Calculated properties

| Crystal | Symmetry | experiment | Functional | Remark | Result |
|---|---|---|---|---|---|
| Ag3Fe(AsO4)2 | No. 12 | - | r2SCAN+U and HSE06 | has imaginary modes | electronic permittivity 4.14; refractive index 2.03; birefringence 0.034; reflectance below the gap 0.116; electronic polarisability 21.9 Å³ per formula unit; highest polar longitudinal frequency 884 cm-1 |
| Cu4TiS4 | No. 121 | - | DFT-HSE06 | - | electronic permittivity 7.50; refractive index 2.74; birefringence 0.016; reflectance below the gap 0.216; electronic polarisability 25.3 Å³ per formula unit |
| KErP2S7 | P21/c | - | DFT-r2SCAN | - | electronic permittivity 4.59; ionic permittivity 3.95; refractive index 2.14; birefringence 0.280; reflectance below the gap 0.132; electronic polarisability 34.5 Å³ per formula unit |
| CuSn(PO4)2 | No. 11 | - | r2SCAN and HSE06 | - | electronic permittivity 2.95; ionic permittivity 3.88; refractive index 1.72; birefringence 0.083; reflectance below the gap 0.070; electronic polarisability 13.6 Å³ per formula unit |
| Ti3Ni4Bi4 | No. 121 | - | DFT-HSE06 | - | electronic permittivity 22.1; refractive index 4.70; birefringence 0.062; reflectance below the gap 0.421; electronic polarisability 45.0 Å³ per formula unit |
| AgBSe2 | No. 122 | - | DFT-r2SCAN | - | electronic permittivity 8.06; ionic permittivity 2.22; refractive index 2.84; birefringence 0.136; reflectance below the gap 0.230; electronic polarisability 12.8 Å³ per formula unit |
| Ba4As2O | I4mm | - | r2SCAN and r2SCAN+rVV10 | - | electronic permittivity 7.64; ionic permittivity 27.7; refractive index 2.76; birefringence 0.056; reflectance below the gap 0.220; electronic polarisability 37.4 Å³ per formula unit |
| La3NTe3 | No. 12 | - | DFT-HSE06 | - | electronic permittivity 7.79; refractive index 2.79; birefringence 0.116; reflectance below the gap 0.223; electronic polarisability 36.5 Å³ per formula unit |
| cobalt(II) orthovanadate (Co3V2O8) | No. 36 | - | DFT-HSE06 | - | electronic permittivity 4.72; refractive index 2.17; birefringence 0.038; reflectance below the gap 0.136; electronic polarisability 19.0 Å³ per formula unit |
| ScIn2CrS6 | No. 146 | - | DFT-HSE06 | - | electronic permittivity 7.84; refractive index 2.80; birefringence 0.008; reflectance below the gap 0.224; electronic polarisability 34.1 Å³ per formula unit |
| Ba4PdP2 | No. 122 | - | r2SCAN and r2SCAN+rVV10 | - | electronic permittivity 11.1; ionic permittivity 15.9; refractive index 3.33; birefringence 0.632; reflectance below the gap 0.290; electronic polarisability 42.1 Å³ per formula unit |
| Cs3Er2Br9 | R-3c | - | r2SCAN and r2SCAN+rVV10 | - | electronic permittivity 3.13; ionic permittivity 3.58; refractive index 1.77; birefringence 0.003; reflectance below the gap 0.077; electronic polarisability 49.3 Å³ per formula unit |
| LiCaSb | No. 62 | - | DFT-r2SCAN | - | electronic permittivity 9.03; ionic permittivity 7.64; refractive index 3.01; birefringence 0.039; reflectance below the gap 0.251; electronic polarisability 12.8 Å³ per formula unit |
| FeNbF6 | No. 2 | - | r2SCAN+U and HSE06 | - | electronic permittivity 2.39; ionic permittivity 4.03; refractive index 1.55; birefringence 0.037; reflectance below the gap 0.046; electronic polarisability 8.62 Å³ per formula unit |
| C2H6KN4O4P | No. 43 | - | DFT-HSE06 | - | electronic permittivity 2.50; refractive index 1.58; birefringence 0.124; reflectance below the gap 0.051; electronic polarisability 14.0 Å³ per formula unit |
| CdIn4I6 | No. 128 | - | DFT-HSE06 | - | electronic permittivity 7.30; refractive index 2.70; birefringence 0.064; reflectance below the gap 0.211; electronic polarisability 63.2 Å³ per formula unit |
| Ga2Al4O9 | No. 165 | - | DFT-r2SCAN | - | electronic permittivity 3.35; ionic permittivity 7.93; refractive index 1.83; birefringence 0.016; reflectance below the gap 0.086; electronic polarisability 14.0 Å³ per formula unit |
| zinc(II) sulfide (ZnS) | No. 156 | ZnS (cubic, F-43m): refractive index 2.4 (at 632 nm, 298 K); ZnS (phase not stated): electronic permittivity 5.1; ZnS (wurtzite, P63mc): size of the birefringence 0.004 (single crystal, at 1400 nm) | DFT-r2SCAN | - | electronic permittivity 5.42; ionic permittivity 3.08; refractive index 2.33; birefringence 0.005; reflectance below the gap 0.159; electronic polarisability 5.57 Å³ per formula unit |
| Tb(OH)2Cl | No. 11 | - | DFT-r2SCAN | - | electronic permittivity 3.32; ionic permittivity 6.53; refractive index 1.82; birefringence 0.062; reflectance below the gap 0.085; electronic polarisability 7.44 Å³ per formula unit |
| BaSeO3 | P21/m | - | DFT-r2SCAN | - | electronic permittivity 3.20; ionic permittivity 6.07; refractive index 1.79; birefringence 0.097; reflectance below the gap 0.080; electronic polarisability 8.82 Å³ per formula unit |
| LiYbW2O8 | No. 13 | - | DFT-HSE06 | - | electronic permittivity 3.93; refractive index 1.98; birefringence 0.084; reflectance below the gap 0.109; electronic polarisability 16.9 Å³ per formula unit |
| Ba3Rh(CN)3 | No. 176 | - | DFT-HSE06 | - | electronic permittivity 5.87; refractive index 2.42; birefringence 0.162; reflectance below the gap 0.173; electronic polarisability 32.0 Å³ per formula unit |
| Mg3MnO4 | No. 139 | - | r2SCAN+U and HSE06 | - | electronic permittivity 3.40; ionic permittivity 9.02; refractive index 1.84; birefringence 0.027; reflectance below the gap 0.088; electronic polarisability 8.32 Å³ per formula unit |
| LaMnCrO6 | No. 163 | - | DFT-HSE06 | - | electronic permittivity 6.09; refractive index 2.47; birefringence 0.437; reflectance below the gap 0.179; electronic polarisability 16.5 Å³ per formula unit |